{"formula": "VN", "sg": "No. 187", "case": "Zn hopping between interstitial positions", "xc": "r²SCAN", "QTAIM charge of Zn in the ground-state configuration [e]": 0.30, "Zn magnetic moment in the lowest-energy configuration [μ_B]": 0, "ground-state relaxation volume [Å3]": 16.6, "minimum Zn-N distance in the ground state [Å]": 1.79, "minimum Zn-V distance in the ground state [Å]": 2.22}
{"formula": "GaN", "case": "defect pair of a F interstitial defect and Ga-site Mg (F(i)–Mg(Ga)), charge 0, atom: N with 1 F at 1.51 Å and 3 Ga at 1.96 to 2.01 Å, 1.5 Å from the defect", "xc": "r²SCAN ΔSCF", "remark": "such values missed their lab check; less sure, as charge may have moved towards the hole", "N 1s XPS chemical shift relative to the defect-free host [eV]": 2.18, "screening contribution to the N 1s binding-energy shift with respect to the pristine crystal [eV]": -0.09}
{"formula": "MoN", "sg": "No. 62", "case": "Pd interstitial defect (Pd(i))", "xc": "optB86b-vdW on r²SCAN geometries", "remark": "not checked against measurements; the perfect host can distort, which makes this less sure; it pushes an atom of N off its site", "solution energy of Pd relative to bulk Pd [eV]": 7.59}
{"formula": "interstitial Si near the interface of HfO2/SiO2 on Si(001)", "case": "2.2 Å into the amorphous SiO2 from interface 2, the first interface of SiO2 with HfO2, bonded to 4 O at charge +2, bonded to 2 O at charge 0", "xc": "HSE06", "remark": "one site in one model; includes a wider rearrangement of the stack; the defect moves or rebonds away from this site; not converged with the cell's size; its depth differs with its charge; this method missed its lab check; includes rebonding", "ΔQ (+2/0) [amu^½ Å]": 32.6}
{"formula": "fully NH-covered TiN(111), with NH on the N sites that continue the bulk lattice", "case": "surface Ti atom (bonded to 3 N, and to 2 F of the adsorbate; 1.0 Å above the adsorbate-free surface's top heavy atom) beside reacted ClF3 (split into ClF2 (on Ti) and F (on Ti)), surface concentration Γ = 1.08 nm⁻²", "xc": "r²SCAN ΔSCF on r²SCAN+rVV10 geometries", "remark": "its lab check passed, but had no case like this; an idealized termination; other products may be lower", "binding energy offset of the titanium 2p3/2 photoemission peak from the substrate's own peak [eV]": 1.45, "Ti 2p3/2 BE shift from the substrate line (initial-state part only) [eV]": 0.91, "final-state term of ΔEB(Ti 2p3/2) relative to the substrate peak [eV]": 0.54}
{"formula": "a Ge dangling bond (backed by three Ge) with added F near the interface of SiO2 on Ge(001)", "case": "1.0 Å into the Ge from interface 2", "xc": "HSE06", "remark": "one site in one model", "total spin magnetic moment (q = 0) [μ_B]": 0.00, "minimum bond length at the F atom (F–Ge bond), charge state 0 [Å]": 1.732, "net atomic charge on the F atom from IAO population analysis, charge state 0 [e]": -0.50}
{"formula": "HfO2", "sg": "Pca21", "case": "N on O's site next to Si on Hf's site, charge 0, spin 1/2, on the O site with 3 Hf at a mean 2.10 Å, about C1 symmetry, nucleus: O with 3 Hf at 2.01 to 2.16 Å, 2.88 Å from the atom with the most spin", "xc": "DD-PBE0 on HSE06 geometries", "remark": "this charge is never the stable one; the electron may be partly the host's own", "Fermi contact hyperfine coupling a_iso of ¹⁷O [MHz]": -5.82, "anisotropic part b of the ¹⁷O hyperfine interaction (A∥ = a_iso + 2b) [MHz]": -2.88, "electric quadrupole interaction constant eQV_zz/h of O-17 [MHz]": 1.91, "spin-up minus spin-down electron count in the atom's Voronoi cell [electrons]": 0.015}
{"formula": "GaAs", "case": "W interstitial defect (W(i)), spin-polarized, total moment 1 μB at charge state +1 and 0 μB at charge state 0", "xc": "r²SCAN", "remark": "such energies were too low in their lab check", "vertical emission energy for radiative capture of an electron by the defect in charge state +1 [eV]": 0.09, "E_opt (vertical), electron photoionization to the conduction band from charge 0 [eV]": 0.42, "vertical transition energy for radiative hole capture, initial charge state 0 [eV]": 0.54, "vertical absorption energy for exciting a valence band electron to the defect at charge +1 [eV]": 0.87}
{"formula": "zinc-blende ZnS", "case": "S on the Zn site (S(Zn)), spin-polarized, total moment 0 μB at charge state +2 and 1 μB at charge state +1", "xc": "DD-r²SCAN", "remark": "the spin is unsure; a lower electronic state was found; such values missed their lab check", "luminescence band width at 0 K for capture of an electron by the defect with charge +2 [eV]": 0.29}
{"formula": "amorphous mixed oxide of indium, gallium and zinc in the atomic proportions 2:3:1", "case": "In atom (bonded to 5 O at 2.08 to 2.20 Å), pristine structure from quench run 4", "xc": "r²SCAN", "remark": "such values missed their lab check, which had only other elements; a learned potential made the glass", "indium-115 quadrupolar coupling C_Q [MHz]": -187, "asymmetry parameter η of the electric field gradient tensor": 0.76}
{"formula": "θ-Al2O3", "case": "defect pair of Al-site Si and Al-site Mg (Si(Al)–Mg(Al)), charge -1, spin 1/2, on the Al site with 4 O at a mean 1.77 Å and the Al site with 6 O at a mean 1.93 Å, about C1 symmetry, nucleus: Al with 6 O at 1.82 to 2.05 Å, 3.31 Å from the atom with the most spin", "xc": "PBEsol on HSE06 geometries", "remark": "this charge is never the stable one", "²⁷Al quadrupolar coupling constant [MHz]": 2.28, "spin-up minus spin-down electron count in the atom's Voronoi cell [electrons]": 0.018}
{"formula": "amorphous Si3N4 surface bearing 4.3 F nm⁻² and 4.3 NH nm⁻²", "case": "N atom (bonded to 2 C and Hf, and to Si of the surface) of intact adsorbed Hf(NMe2)4, surface concentration Γ = 0.86 nm⁻²", "xc": "HSE06 ΔSCF on r²SCAN+rVV10 geometries", "remark": "not checked against measurements; one small patch, and a learned potential made the glass; the surface is metastable, as it has a lower form", "core-level shift (CLS) of N 1s referenced to the N atom with 2 C and one Hf as nearest neighbors in an isolated Hf(NMe2)4 molecule [eV]": 0.89}